| Crystal | Space group | Method | Shear modulus [GPa] | Elastic modulus [GPa] |
|---|---|---|---|---|
| NaInI3 | R-3 | r2SCAN+rVV10 | 7 | 17 |
| Cs2Rh2PtGe3 | Cmcm | DFT-PBEsol | 16 | 43 |
| Sc3WRu4 | R-3m | DFT-r2SCAN | 97 | 248 |
| Sc2RhGa | Fm-3m | DFT-r2SCAN | 43 | 114 |